Simulation summary

formula, system, functional, remark, "F 1s core-level binding energy (CLBE, from the surface's pre-adsorption vacuum level, aligned to one measured peak) [eV]"
fluorinated (-111) surface of monoclinic HfO₂ with 18.3 F atoms per nm², "F atom (bonded to C, and to Hf of the surface) of intact adsorbed CHF3, coverage 0.76 per nm²", PBEsol ΔSCF on r2SCAN+rVV10 geometries, "its lab check passed, but had no case like this; the surface is metastable, as it has a lower form", 694.05
pristine MgO(100), "F atom (in F5W; bonded to W, and to Mg of the surface; one of 3 alike) of the adsorbed product of the step WF6 → WF5* + F*, coverage 0.71 per nm²", HSE06 ΔSCF on r2SCAN+rVV10 geometries, "its lab check passed, but had no case like this; the product may have lower forms", 689.33
"In₂O₃(111) (bixbyite, clean surface)", "F atom (in F5Mo; bonded to Mo; one of 2 alike) of reacted MoF6 (split into F5MoO (with O from the slab, on In) and F (on In)), coverage 0.56 per nm²", HSE06 ΔSCF on r2SCAN+rVV10 geometries, "its lab check passed, but had no case like this; other products may be lower; less sure, as electrons probably drifted into a level that the hole pulls down", 691.23
bare monoclinic ZrO2(-111), "F atom (bonded to Zr of the surface) of the adsorbed product of the step WF5* → WF4* + F* (earlier: WF6 dissociates at its bond to F), coverage 0.75 per nm²", PBEsol ΔSCF on r2SCAN+rVV10 geometries, "its lab check passed, but had no case like this; the product may have lower forms", 688.77
fluorinated α-phase Al₂O₃(1-102) with terminal F at 8.2 nm⁻² and bridging F at 8.2 nm⁻², "surface F atom (bonded to 2 Al; 0.1 Å below the adsorbate-free surface's top heavy atom) beside reacted HfCl4 (split into Cl3Hf (on F) and Cl (on Al)), coverage 0.82 per nm²", r2SCAN ΔSCF on r2SCAN+rVV10 geometries, "its lab check passed, but had no case like this; the surface is metastable, as it has a lower form; other products may be lower", 696.67
bare wurtzite ZnO(10-10), "F atom (in FN; bonded to N) of reacted NF3 (split into FN (on O) and 2 × F (on Zn)), coverage 0.75 per nm²", HSE06 ΔSCF on r2SCAN+rVV10 geometries, "its lab check passed, but had no case like this; other products may be lower; less sure, as electrons probably drifted into a level that the hole pulls down", 690.97
OH-terminated α-cristobalite SiO₂(101) bearing 4.9 single Si–OH groups per square nanometer, "F atom (in F4W; bonded to W; one of 2 alike) of the adsorbed product of the step O-H* + O-WF5* → (O)2WF4* + HF (earlier: WF6 binds at O-H and loses F as HF), coverage 0.61 per nm²", PBEsol ΔSCF on r2SCAN+rVV10 geometries, "its lab check passed, but had no case like this; the product may have lower forms; less sure, as electrons probably drifted into a level that the hole pulls down", 691.37